First-principles data

rhodium palladium germanide (RhPd3Ge2) [Pmc2_1, orthorhombic]
functional: DFT-r2SCAN
reflectance (450 nm): 50 %
reflectance (550 nm): 52 %
reflectance (633 nm): 55 %
reflectance (650 nm): 55 %

NOSe2Y3 [C2/m, monoclinic]
functional: DFT-r2SCAN
field gradient Vzz (O): -1.72 ×10²¹ V/m²
field gradient's asymmetry (O): 0.78
quadrupole coupling size (O): 1.07 MHz
highest NQR line (O): 0.293 MHz
field gradient Vzz (N): -1.77 ×10²¹ V/m²
field gradient's asymmetry (N): 0.19